Simulation summary

Task: estimate the r2SCAN result for an O atom (bonded to 1 In, 1 Ga and 1 Zn; 2.99 Å from the defect) at interstitial H (charge -1; as a hydroxyl; nearest metals Zn at 2.5 Å, Ga at 2.6 Å, In at 2.7 Å, Zn at 2.8 Å and Ga at 3.0 Å) in a-InGaZnO$_{4}$ at a low density of 5.53 g/cm³ (remark: such values missed their lab check; a learned potential made the glass; the structure isn't a minimum in HSE06; metals trap two of the electrons, and in HSE06 such forms are almost never as stable as charge +1; includes a lasting rearrangement of the glass).
Answer: ¹⁷O quadrupole coupling constant (C_Q) 4.35 MHz and asymmetry parameter η of the electric field gradient tensor 0.27